ωB97M-V/SMD//B3LYP-D4 predicts that the aqueous cleavage of the Si-O bond of Si(OH)3-OCH3 (a cluster model of deposited SiO2) by HF with H3O⁺ (extra explicit H2O: 3, etchant: 1 mol/L, preassociated, mechanism: associative) (remark: this method missed its lab check) has an overall free-energy barrier ΔG‡ (25 °C, largest climb from the reactants or any earlier minimum) of 55.9 kJ mol⁻¹ and a log10 of the per-bond transition state theory rate in s⁻¹ at 25 °C with 1 M preformed etchant complex of 3.0.

ωB97M-V/C-PCM//B3LYP-D4 gives the reaction SiH(OH)2-SiH3 + HF2⁻ (Si-Si cleavage, aqueous, Si cluster model) (3 extra explicit H2O, [etchant] = 1 M, associative pathway) (remark: this method missed its lab check) an overall free-energy barrier ΔG‡ (25 °C, largest climb from the reactants or any earlier minimum) of 53.8 kJ mol⁻¹ and a log₁₀(k_TST/s⁻¹) per bond (25 °C, [etchant] = 1 M) of 3.4.

PBE0-D3(BJ)/SMD//B3LYP-D4 gives the oxidation of the Si–Ge bond in the SiGe cluster model Si(GeH3)3-GeH3 by HO2⁻ in water (3 extra explicit H2O, [etchant] = 1 M, multistep oxidation pathway) (remark: this method missed its lab check; ωB97M-V's barriers for Ge and SiGe are far above those from measured etch rates) an overall free-energy barrier ΔG‡ (25 °C, largest climb from the reactants or any earlier minimum) of 64.5 kJ mol⁻¹ and a log₁₀(k_TST/s⁻¹) per bond (25 °C, [etchant] = 1 M) of 1.5.

ωB97M-V/SMD//B3LYP-D4 gives the aqueous cleavage of the Si-O bond of Si(CH3)-O at a corner of the cage Si4O6, whose other corners bear H (a cluster model of a low-k organosilicate) by H3PO4 (3 further explicit waters, etchant at 1 mol/L, associative path) (remark: this method missed its lab check) an overall free-energy barrier ΔG‡ (25 °C, largest climb from the reactants or any earlier minimum) of 71.8 kJ mol⁻¹, a log₁₀(k_TST/s⁻¹) per bond (25 °C, [etchant] = 1 M) of 0.2 and a log_10 of the second-order transition-state theory rate constant per bond in M⁻¹ s⁻¹ (25 °C, dilute limit) of 0.2.